Simulation summary

We ran HISS on N on O's site near the interface of amorphous SiO2 on amorphous InGaZnO4 (1.3 Å into the amorphous InGaZnO4 from interface 1) (remark: one site in one model; the glass itself may hold the carrier; includes a wider rearrangement of the stack; an unsure charge correction; the same calculation in HSE06 missed its lab check) and found that its transition level above valence band of amorphous InGaZnO4 (+5/0) is 2.72 eV and its transition level above valence band of amorphous InGaZnO4 (+5/-1) is 2.74 eV.

We ran HSE06 on O-site C near the a-Al$_{2}$O$_{3}$/a-InGaZnO$_{4}$ interface (d$_{int}$ = 1.2 Å (in a-InGaZnO$_{4}$, from interface #1)) (remark: one site in one model; one charge is only metastable; a nearby site is lower; a lower state of another sort isn't counted; includes a wider rearrangement of the stack; an unsure charge correction; its depth differs with its charge; this method missed its lab check) and found that its transition level above valence band of amorphous InGaZnO4 (+6/+5) is 4.53 eV.